DFT results

We ran MS-PBEl on In4NiPd (space group #123) (using the PdAuIn4 cell parameters) and found that its density of states within about 0.2 eV of the Fermi level is 0.479 states/eV per atom.
When Ru2CoAgAl6 (space group Amm2) is calculated with HSE06, the density of states within about 0.2 eV of the Fermi level is 0.265 states/eV per atom.
When LaCuAuSn2 (space group I-4m2) is calculated with PBEsol+D3(BJ), the density of states within about 0.2 eV of the Fermi level is 0.273 states/eV per atom.
When Al2B3N3As2 (space group #160) (using the Al2B3N3P2 cell parameters) is calculated with vdW-DF2, the density of states within about 0.2 eV of the Fermi level is 0.120 states/eV per atom.
When Ni2RhIr7 (space group #156) is calculated with r2SCAN+SOC (remark: doubtful: the average over energy may be far from the value at the Fermi level itself, and can even change the other way), the density of states within about 0.2 eV of the Fermi level is 1.279 states/eV per atom.
We ran WC on InCo2Ni2Pd (space group #156) and found that its density of states within about 0.2 eV of the Fermi level is 0.971 states/eV per atom, its spin polarisation near the Fermi level is -51.83 % and its largest spin moment on one atom is 1.849 μB.
When Bi3InAg2 (space group #38) (biaxially strained by +1% in the (001) plane) is calculated with MGGAC, the density of states within about 0.2 eV of the Fermi level is 0.403 states/eV per atom.
We ran LDA on Mo2TiS6 (space group #8) (biaxially strained by +2% in the (100) plane) and found that its density of states within about 0.2 eV of the Fermi level is 0.375 states/eV per atom.
We ran MS-PBEl on Ru3Ta (space group #221) (using the VRu3 cell parameters) and found that its density of states within about 0.2 eV of the Fermi level is 0.963 states/eV per atom and its mean Fermi velocity is 5.460 10⁵ m/s.
We ran PBEsol on ScPo (space group #194) and found that its density of states within about 0.2 eV of the Fermi level is 0.932 states/eV per atom.
When In2Mo2C (space group #194) (biaxially strained by +2% in the (0001) plane) is calculated with LDA, the density of states within about 0.2 eV of the Fermi level is 0.611 states/eV per atom.
When SmB5C (space group #99) (biaxially strained by +1% in the (001) plane) is calculated with PBEsol, the density of states within about 0.2 eV of the Fermi level is 1.432 states/eV per atom, the spin polarisation near the Fermi level is 91.40 %, the largest spin moment on one atom is 5.509 μB, the energy relative to the unstrained cell is 2.720 meV/atom and the mean in-plane stress, positive in tension is 4.649 GPa.
We ran PBEsol on Ba2LuWO6 (space group P4/mmm) (+1% uniaxial strain along [100]) and found that its density of states within about 0.2 eV of the Fermi level is 0.276 states/eV per atom, its energy relative to the unstrained cell is 1.034 meV/atom and its uniaxial stress, positive in tension is 2.575 GPa.
When Bi2Ga2Au5Co (space group #156) is calculated with LDA, the density of states within about 0.2 eV of the Fermi level is 0.470 states/eV per atom.
When FeNbTi3 (space group #12) (2 GPa) is calculated with PBEsol, the density of states within about 0.2 eV of the Fermi level is 1.016 states/eV per atom.
When ZnAsP (space group #5) is calculated with HSE06 (remark: doubtful), the density of states within about 0.2 eV of the Fermi level is 0.151 states/eV per atom.